Calculated properties

hexagonal ordered Ba0.5Sr0.5O (P-6m2), uniaxial [11-20] strain of -1%; PBEsol; length of lattice vector c: 6.372 angstrom; ρ_calc: 5.881 g/cm^3; average distance from each atom to its closest neighbor: 2.603 angstrom; shortest center-to-vertex distance in the O coordination polyhedron: 2.581 angstrom; distance from oxygen to the furthest atom in its first coordination sphere: 2.685 angstrom; average strain perpendicular to the loading direction: 0.286 %
hexagonal Sn2InPd3 (P6_3/mmc); r2SCAN; E_form: -0.4 eV/atom